With HSE06+SOC, we obtain for an In0.0625Al0.25Ga0.6875N/Al0.6875In0.3125N heterostructure (substrate: GaN(0001)) (remark: this method failed a lab check: barrier for holes) a valence-band offset (In0.0625Al0.25Ga0.6875N minus Al0.6875In0.3125N) of 0.021 eV.
With HSE06+SOC, we obtain for a GaN/Al0.8125In0.1875N heterostructure (substrate: ZnO(0001)) (remark: this method failed a lab check: barrier for holes) a valence-band offset (GaN minus Al0.8125In0.1875N) of 0.371 eV.
With HSE06+SOC, we obtain for an Al0.8125In0.1875N/In0.0625Al0.5Ga0.4375N heterostructure (substrate: GaN(0001)) (remark: this method failed a lab check: barrier for holes) a valence-band offset (Al0.8125In0.1875N minus In0.0625Al0.5Ga0.4375N) of -0.139 eV.
Calculations on an In0.375Al0.25Ga0.375N/Al0.6875In0.3125N heterostructure (substrate: In0.25Ga0.75N(0001)) with HSE06+SOC (remark: this method failed a lab check: barrier for holes) yield a valence-band offset (In0.375Al0.25Ga0.375N minus Al0.6875In0.3125N) of 0.266 eV.
With HSE06+SOC, we obtain for a Ga0.625Al0.375N/Al0.8125In0.1875N heterostructure (substrate: GaN(0001)) (remark: this method failed a lab check: barrier for holes) a valence-band offset (Ga0.625Al0.375N minus Al0.8125In0.1875N) of 0.136 eV.
With HSE06+SOC, we obtain for a GaN/Al0.6875In0.3125N heterostructure (substrate: GaN(0001)) (remark: this method failed a lab check: barrier for holes) a valence-band offset (GaN minus Al0.6875In0.3125N) of 0.181 eV.
Calculations on an YScO3/YLu0.5Ga0.5O3 heterostructure (substrate: Na0.5Ag0.5SbO3(001)) with a dielectric-dependent hybrid+SOC yield a valence-band offset (YScO3 minus YLu0.5Ga0.5O3) of 0.050 eV.
Calculations on In0.375Al0.5625Ga0.0625N/In0.375Al0.1875Ga0.4375N on ZnO(0001) with HSE06+SOC (remark: this method failed a lab check: barrier for holes) yield a valence-band offset (In0.375Al0.5625Ga0.0625N minus In0.375Al0.1875Ga0.4375N) of -0.243 eV.
With HSE06+SOC, we obtain for a Ga0.0625In0.9375Sb/Al0.8125In0.1875Sb heterostructure (substrate: In0.5Al0.5Sb(110)) a valence-band offset (Ga0.0625In0.9375Sb minus Al0.8125In0.1875Sb) of 0.428 eV and a theoretical band gap E_g of Ga0.0625In0.9375Sb of 0.141 eV.
With HSE06+SOC, we obtain for an In0.125Al0.4375Ga0.4375N/Al0.75In0.25N heterostructure (substrate: GaN(10−10)) (remark: this method failed a lab check: barrier for holes) a valence-band offset (In0.125Al0.4375Ga0.4375N minus Al0.75In0.25N) of 0.108 eV.